1. Mo(110) with half a monolayer of O adsorbed at three-fold hollows in a (2×1) pattern, surface Mo atom (bonded to O and 10 Mo, and to I of the adsorbate; 1.1 Å below the adsorbate-free surface's top heavy atom; one of 4 alike) beside intact adsorbed HfI4, coverage 0.89 per nm²: r2SCAN ΔSCF on r2SCAN+rVV10 geometries (remark: its lab check passed, but had no case like this) molybdenum 3d5/2 electron binding energy below the Fermi level after calibration against a single experimental peak 228.02 eV, molybdenum 3d5/2 core-electron binding energy shift (ΔCEBE) from the same level in the substrate 0.13 eV, initial-state part of BE(Mo 3d5/2) − BE(substrate Mo 3d5/2) 0.25 eV, relaxation contribution to the Mo 3d5/2 chemical shift with respect to the substrate peak -0.12 eV